Na4MoN2SO (P1) was studied in HSE06 (remark: doubtful: the cell and its end members may not have kept one structure), where its ΔE_mix vs. P-1 Na₄MoN₂O₂ and P-1 Na₄MoN₂S₂ equals 8.536 meV/atom.